Computed values

Q: What does r²SCAN give for Sr2Cu3O4Br2 in I4/mmm?
A: The mean density of states in a window of roughly ±0.4 eV centred on E_F is 0.178 states/eV per atom, the electron spin polarization in an energy window around E_F is 14.58 % and the maximum local spin moment is 0.623 μB.

Q: What does r2SCAN+D3(BJ) give for GeC in P3m1?
A: The electron effective mass m* is 0.42 m₀.